Computed values

## a free-standing (001) film of 6 cation layers cut from polar orthorhombic (Pca21) Hf0.5Zr0.5O2, polar axis c, Hf and Zr in alternate planes, 1×2 cell, with 2 × (OH⁻ added on the positive face and H⁺ added on the negative face), doped with 2 Nd for Hf and 1 O vacancy per 53 Å² cell, dopants in the outermost cation layer at the polarization's negative face
LDA on r2SCAN+rVV10 geometries results
remark: not checked against measurements
Nd solution energy with hexagonal Nd$_2$O$_3$ as source and monoclinic HfO$_2$ as sink: -0.593 eV per Nd